Formula & Symmetry & Theory & net spin moment [μB per atom] \\
\hline
Cu2InGaTe4 & I-4 & HSE06 & 0.00 \\